Computed values

DFT (PBE) predicts that cubic sodium zinc fluoride (remark: doubtful) has a direction-averaged hole mass m$_{h}$ (harmonic mean) of 1.131 m0.